1. In3AlAs2Sb2 in P3m1, no. 156: HSE12+SOC (remark: doubtful: so small a gap may close between the k-points) theoretical band gap 0.04 eV
2. TiCu4Al3 in I4/mmm, no. 139: HSE06 hybrid DFT (remark: doubtful: it relaxed to a cell whose proportions differ from the given one's by over 8%) theoretical band gap 0.00 eV
3. Ag2ZnSe4 in I41/a: HSE06 hybrid DFT theoretical band gap 0.00 eV
4. CdO (cadmium(II) oxide) in R3m, no. 160: sX-LDA theoretical band gap 0.97 eV; vs experiment: CdO (phase not stated): optical gap 2.1 eV (table mostly from optical gaps)
5. Al2B3N4P in Imm2, no. 44: DFT (PBEsol) theoretical band gap 0.67 eV
6. BaSr2PbSb2O in I4mm, no. 107: HSE06 hybrid DFT theoretical band gap 1.14 eV
7. CaCd2Ag2 in I4/mmm, no. 139, same cell size and shape as CaAu2Ag2: HSE06 hybrid DFT theoretical band gap 0.00 eV
8. BTe in P-3m1: PBEsol0 theoretical band gap 2.77 eV
9. GaGeTe (gallium germanium telluride) in C2/m, no. 12, under uniaxial strain of +0.75% in the [100] direction: HSE06 hybrid DFT theoretical band gap 0.82 eV
10. Y2W2Se9 in P-1: DFT (PBEsol) theoretical band gap 0.22 eV
11. Cs3Li3Bi2 in R-3m, no. 166: DD-r2SCANH theoretical band gap 1.70 eV
12. Ti6Zn2C in P4/mmm, no. 123: WC theoretical band gap 0.00 eV